DFT results

| compound | space group | theory | ΔE_f [eV/atom] |
|---|---|---|---|
| tetragonal TiW2CrN2 | P4mm, no. 99 | RPA@r2SCAN | -0.63 |